{"formula": "Ho2Ni2In", "sg": "Cmmm", "xc": "r2SCAN meta-GGA", "remark": "metallic, and in good metals electrons carry most of the heat", "B/G ratio": 2.16, "longitudinal sound velocity [km s⁻¹]": 3.87, "shear sound velocity [km s⁻¹]": 2.07, "average elastic wave velocity vm [km s⁻¹]": 2.31, "Debye temp. [K]": 255, "κL,min [W/(m·K)]": 0.61}
{"formula": "Ba2Au3Al4Ge", "sg": "P-4m2", "xc": "r2SCAN meta-GGA", "magnitude of the Ge quadrupole coupling constant [MHz]": 57.5, "Ge NQR frequency ν_NQR (highest line) [MHz]": 9.59}
{"formula": "Zr2AuZn", "sg": "Amm2", "xc": "r2SCAN meta-GGA", "imaginary dielectric function ε2 (interband only) at 0.5 eV": 64, "imaginary dielectric function ε2 (interband only) at 0.75 eV": 53, "imaginary dielectric function ε2 (interband only) at 1 eV": 35, "imaginary dielectric function ε2 (interband only) at 1.25 eV": 23, "imaginary dielectric function ε2 (interband only) at 1.5 eV": 22, "imaginary dielectric function ε2 (interband only) at 2 eV": 14}
{"formula": "La2CoS", "sg": "Cmcm", "xc": "r²SCAN+rVV10", "shear modulus [GPa]": 30.8, "Young's modulus [GPa]": 79.0, "Poisson ratio": 0.28, "volumetric mass density [g cm⁻³]": 5.99, "bulk modulus of elasticity [GPa]": 58.4, "universal anisotropy index (5G_V/GR + KV/KR − 6)": 0.89}
{"formula": "Rb5Nb2S4Br9", "sg": "Immm", "xc": "r²SCAN+rVV10", "mh* (∥ a) [m_e]": 0.99}
{"formula": "ordered FeTe0.75Se0.25", "sg": "Imm2", "xc": "r²SCAN+rVV10", "Fermi-level density of states [per eV per atom]": 0.11}
{"formula": "LiMgPb2", "sg": "P4/mmm", "xc": "r2SCAN meta-GGA", "6s orbital population per Pb atom (occupied states)": 1.8, "band center ε_6s − EF of occupied Pb states [eV]": -8.54, "6p orbital population per Pb atom (occupied states)": 3.1, "band center ε_6p − EF of occupied Pb states [eV]": -2.45}
{"formula": "Y2Rh2Al3", "sg": "C2/m", "xc": "r2SCAN meta-GGA", "4d orbital population per Y atom (occupied states)": 2.0, "band center ε_4d − EF of occupied Y states [eV]": -2.41, "4d orbital population per Rh atom (occupied states)": 8.5, "band center ε_4d − EF of occupied Rh states [eV]": -2.87, "3p orbital population per Al atom (occupied states)": 2.2, "band center ε_3p − EF of occupied Al states [eV]": -3.03}
{"formula": "C20H22N8Pd", "sg": "P-1", "xc": "r²SCAN+rVV10 shifted to the HSE06 gap", "static refractive index n(0)": 1.86, "high-frequency relative permittivity": 3.45, "refractive index at a wavelength of 589 nm": 1.93, "double refraction at long wavelengths": 0.493, "birefringence value (Δn) at λ = 589 nm": 0.586, "Vd": 15}
{"formula": "Mg6RhGa2", "sg": "P-62m", "xc": "r2SCAN meta-GGA", "shortest Mg–Rh distance [Å]": 2.64, "shortest Mg–Ga distance [Å]": 2.89}
{"formula": "Rb3Bi2ScS6", "sg": "C2/m", "xc": "r²SCAN+rVV10", "shortest Sc–S distance [Å]": 2.64, "shortest Bi–S distance [Å]": 2.83, "shortest Rb–S distance [Å]": 3.24}
{"formula": "Na4P3", "sg": "Cmcm", "xc": "r2SCAN meta-GGA", "3p orbital population per P atom (occupied states)": 4.1, "band center ε_3p − EF of occupied P states [eV]": -2.71}
{"formula": "Ba5Cd2As4O2", "sg": "C2/m", "xc": "r²SCAN+rVV10", "E_form [eV per atom]": -1.63}
{"formula": "LaIrPN", "sg": "P4/nmm", "xc": "r2SCAN meta-GGA", "E_form [eV per atom]": -1.29}
{"formula": "Sr2AlO3Cl", "sg": "P4/nmm", "xc": "r2SCAN meta-GGA", "valence-band separation Ev1 − Ev2 [eV]": 0.00}
{"formula": "Ti8C3O3N", "sg": "R-3m", "xc": "r2SCAN meta-GGA", "abs. cross section per particle volume (small sphere in water, 400–700 nm) [μm²/μm³]": 28, "abs. cross section per particle volume (small sphere in water, 700–1350 nm) [μm²/μm³]": 5.3}
{"formula": "RbBrCl4", "sg": "P-1", "xc": "r²SCAN+rVV10", "density-of-states mass of conduction electrons [m_e]": 4.1, "effective density of states in the conduction band at 300 K [cm⁻³]": 2.1e+20, "CB1–CB2 separation [eV]": 0.28, "mh [m_e]": 7.8, "hole DOS effective mass [m_e]": 11, "Nv at 300 K [cm⁻³]": 9.4e+20}
{"formula": "SrHfO3", "sg": "R-3", "xc": "r2SCAN meta-GGA", "principal EFG component Vzz at the Sr site [×10²¹ V/m²]": 1.00, "EFG asymmetry parameter η at the Sr site": 0.00, "magnitude of the Sr quadrupole coupling constant [MHz]": 7.41, "Sr NQR frequency ν_NQR (highest line) [MHz]": 1.24, "principal EFG component Vzz at the Hf site [×10²¹ V/m²]": 3.71, "EFG asymmetry parameter η at the Hf site": 0.00}
{"formula": "BaAgAuTe2", "sg": "Cmme", "xc": "r²SCAN+rVV10 shifted to the HSE06 gap", "static refractive index n(0)": 3.03, "high-frequency relative permittivity": 9.21, "refractive index at a wavelength of 589 nm": 3.52, "double refraction at long wavelengths": 0.484, "birefringence value (Δn) at λ = 589 nm": 0.581, "energy at which direct absorption first reaches 1 per micrometre [eV]": 1.48}
{"formula": "La3Ni3Ge2", "sg": "Cmcm", "xc": "r2SCAN meta-GGA", "ρ × λ (worst axis) [×10⁻¹⁶ Ω m²]": 48.4}
{"formula": "La2RhAuGa", "sg": "P21/m", "xc": "r2SCAN meta-GGA", "width of the energy range where the principal components of Re ε differ in sign [eV]": 0.00, "mean ε2 over 800–2500 nm (interband only, no Drude term)": 39}
{"formula": "NiIrZn2", "sg": "P4/mmm", "xc": "r2SCAN meta-GGA", "Fermi-level density of states [per eV per atom]": 0.30}
{"formula": "TlAgHg2F8", "sg": "Pmmm", "xc": "r2SCAN meta-GGA", "shortest Tl–F distance [Å]": 2.22, "shortest Hg–F distance [Å]": 2.31, "shortest Ag–F distance [Å]": 2.43}
{"formula": "Y6Co2Ge", "sg": "Immm", "xc": "r2SCAN meta-GGA", "average Bader charge of Y [e]": 1.11, "average Bader charge of Co [e]": -2.15, "average Bader charge of Ge [e]": -2.35}